First-principles data

When a (101̄0) slab of RhCo intermetallic in P3̄m1, no. 164 (9.0 Å film) is calculated with DFT (LDA) (remark: doubtful: it includes the strain energy of another functional's geometry), the surface energy is 3.0 J/m².

When a (001) slab of Mn₃Si (trimanganese silicide) in Pmmn, no. 59 (4.2 Å film) is calculated with DFT-PBEsol (remark: doubtful: the cells may differ in a second way, such as a distortion that only some of them made, so their differences needn't come from the stated change), the work function is 4.7 eV.

When Se(O) (next to 1 Bi and 2 Mg) in magnesium bismuth oxide MgBi₂O₄ in C2/m, no. 12 (1 in 16) is calculated with DFT-HSE06, the computed widest gap near the Fermi level is 2.658 eV and the computed gap between filled and empty levels is 2.658 eV.

When the (10-10) surface of Sc2Co3Si in P63/mmc (8.6 Å film) is calculated with DFT-r2SCAN, the density of states within about 0.2 eV of the Fermi level is 0.878 states/eV per atom, the spin polarisation near the Fermi level is -42.61 % and the largest spin moment on one atom is 1.663 μB.

We ran DFT-PBEsol on V(Sc)⁰ (site 1 of 2) in scandium tantalum niobium oxide Sc₂TaNbO₈ in C2, no. 5 (24-atom cell) and found that its net spin moment of the cell is 3 μB and its largest spin moment on one atom is 0.559 μB.

We ran HISS on Ga₃Al₂NP₄ in Cm, no. 8 (remark: doubtful) and found that its mean electron effective mass is 0.23 electron masses.

We ran DFT-r2SCAN on the (311) surface of alpha-Sn in Fd-3m (5.9 Å film, hydrogen-capped) and found that its ionization potential is 5.2 eV.

When a (110) slab of WRu₂Ga intermetallic in P4/mmm, no. 123 (8.4 Å film) is calculated with optB88-vdW, the density of states within about 0.2 eV of the Fermi level is 0.749 states/eV per atom.